When Sn2PtSe6 (R-3) is calculated with PBE+D3(BJ) (remark: doubtful: the cell and its end members may not have kept one structure), the mixing energy relative to PtSe2 and SnSe2 in the P-3m1 structure is -24.77 meV per atom.

We ran DFT (PBE) on SnPt2Se6 (R-3, no. 148) (remark: doubtful: it includes the strain energy of another functional's geometry) and found that its mixing energy relative to PtSe2 and SnSe2 in the P-3m1 structure is -19.07 meV per atom.